First-principles data

At the r²SCAN+rVV10 level, the band of the Si-H stretch of SiH2 bonded to two Si (the higher in wavenumber of 2 such; one mode per cell) at the reacting site before the step H* + H* → H2(g) (with both atoms from the first of two neighbouring top atoms that aren't dimerised (SiH-H and GeH-H); each site atom also has an outer H) on Si(001)-(2×1) surface covered with adsorbed hydrogen (cell area 2.4 nm²) (remark: not checked against measurements; this method's intensities are noisy on Si and Ge, and weak ones by twofold or more) shows an infrared intensity (per cell, field normal to the surface) of 10 km/mol.

According to HSE06 ΔSCF on r²SCAN+rVV10 geometries, a Cl atom (in ClMoO2; bonded to Mo; accepting an H bond from N) of the adsorbed product of the step N-H* + MoO2Cl2 → N-MoO2Cl* + HCl on aminated monoclinic HfO2(001), with 3.8 bridging NH2 and 3.8 bridging OH per nm² (coverage 0.95 per nm²) (remark: not checked against measurements; the surface is metastable, as it has a lower form; the product may have lower forms) has a core-level Cl 2p3/2 binding-energy shift (relative to Cl bonded to Mo in gaseous MoO2Cl2) of -3.60 eV.

According to transition-state theory on rev-vdW-DF2//r²SCAN+rVV10, the reaction Hf(NMe2)4 → C8H23HfN4* + H* (by C-H scission; Hf(NMe2)4 = tetrakis(dimethylamido)hafnium) at a full inhibitor layer of acetic acid (bound by AcOH → C2H3O2* + ½ H2; 6.7 per nm²) on clean (111) surface of copper (1.48 nm² slab cell, gas phase at 10 Pa) (remark: not checked against measurements; assumes that the H is carried off; the inhibitors move aside, over an unknown barrier; with estimated vibrations) has a log10 of the net rate per site in s⁻¹, ignoring competing reactions (150 °C) of -16.9, a log10 of the net rate per site in s⁻¹, ignoring competing reactions (250 °C) of -14.7 and a log10 of the net rate per site in s⁻¹, ignoring competing reactions (350 °C) of -13.2.

According to r2SCAN, a Ga atom (bonded to 5 O; 3.86 Å from the defect) at interstitial H (charge -1; as a hydroxyl; nearest metals Zn at 2.4 Å, Zn at 2.5 Å, Zn at 2.8 Å, In at 2.9 Å and Ga at 2.9 Å) in non-crystalline In–Ga–Zn oxide with [In]:[Ga]:[Zn] = 1:3:2 (remark: such values missed their lab check; a learned potential made the glass; metals trap two of the electrons, and in HSE06 such forms are almost never as stable as charge +1) has a quadrupole coupling C_Q of ⁷¹Ga of -12.8 MHz and a field-gradient asymmetry η of 0.54.

At the RPBE//r²SCAN+rVV10 level, fluorinated α-Al$_{2}$O$_{3}$(0001) (15.3 bridging F/nm²) after adsorption of 1.5 HF/nm² (1.37 nm² surface cell) (remark: a rebuilt layer, which a real surface needn't reach) shows a shift of the vacuum level from the unmodified surface (against the potential deep in the slab) of -0.69 eV.

At the HSE06 (relaxed in HSE06) level, N on O's site in amorphous InGaZnO4 of low density (5.53 g/cm³) (at an O site originally bonded to Ga at 1.88 Å, Zn at 1.96 Å, Zn at 2.03 Å, Zn at 2.12 Å) (remark: a learned potential made the glass; not checked against measurements, and a related check on crystals missed; one site in one model; includes a lasting rearrangement of the glass) shows a transition level below conduction band (+1/0) of 0.33 eV, a transition level below conduction band (0/-1) of 1.15 eV, a transition level above valence band (+1/-1) of 1.68 eV, a transition level above valence band (+1/0) of 2.09 eV and a transition level above valence band (0/-1) of 1.26 eV.

According to r2SCAN, an O atom (bonded to 2 In and 2 Zn; 3.01 Å from the defect) at an O vacancy (charge 0; the missing O was bonded to 2 In and 1 Ga; nearest metals Ga at 1.6 Å, In at 1.8 Å, In at 1.9 Å, In at 3.1 Å and Ga at 3.3 Å) in amorphous In-Ga-Zn oxide (In:Ga:Zn = 4:2:3) (remark: not checked against measurements; a learned potential made the glass; with the core hole its sign may differ) has an initial-state O 1s binding-energy shift (relative to its element's mean in the defect-free film) of -0.07 eV and an initial-state O 1s binding-energy shift (relative to the same atom without the defect) of 0.08 eV.

At the PBE0-D3(BJ)//ωB97X-D3(BJ) level, the MoF$_{3}$Cl$_{2}$⁺ + F + 2e⁻ channel in electron ionization of gaseous MoF$_{4}$Cl$_{2}$ (remark: not checked against measurements) shows a thermochemical threshold energy at 0 K of 12.67 eV.

According to r²SCAN-D4/SMD//B3LYP-D4, the aqueous cleavage of the Ge-Ge bond of Ge(GeH3)F2-GeH3 (a cluster model of germanium) by water (3 further explicit waters, in pure water, direct path with no adduct) (remark: this method missed its lab check; in ωB97M-V/SMD it lies below a neighboring minimum, so is no barrier from that side) has a Gibbs energy of the second transition state relative to the separated reactants (H transfer, 25 °C) of 113.9 kJ/mol.

At the r²SCAN with HSE06 band edges level, interstitial W in 4H-SiC [P63mc] (remark: a lower state may be missing; a charge may not be stable) shows a highest stable charge of 4 e.

At the rev-vdW-DF2 level, CH$_{3}$CH(ads) → CH$_{2}$CH(ads) + H(ads) on NiAl(110) with mixed Al/Ni termination shows a C-H distance in the transition state (breaking bond) of 1.56 Å, a magnitude of the transition state's imaginary frequency (rigid slab) of 914 cm-1, a net Bader charge on the adsorbate in the transition state of -0.99 e and a zero-point correction to the forward barrier of -0.13 eV.

According to PBE0-D3(BJ)//ωB97X-D3(BJ), gaseous BF3(NCMe) (name: (acetonitrile)trifluoroboron) (remark: not checked against measurements) has an adiabatic ionization energy (the cation is in loosely held pieces) of 11.85 eV, an adiabatic electron affinity of 0.80 eV and an anion vertical detachment energy of 2.63 eV.